Calculated properties

OH-terminated α-cristobalite SiO₂(101) with 4.9 single Si-OH groups per nm², band of the Si-O stretch of OH bonded to Si (mixed with the motion of the slab's own bonds; bend of OH bonded to Ge; 6 modes per cell) at the reacting site before the step Ge-O-H* + HfCl4 → Ge-O-HfCl3* + HCl (earlier: GeCl4 binds at O-H and loses Cl as HCl, then H2O replaces the grafted group's Cl with OH, releasing HCl (three times)), in-plane cell area of 1.6 nm² by PBEsol (remark: not checked against measurements; rough, from few k-points) -> total in-plane IR intensity per cell (both components added) 720 km/mol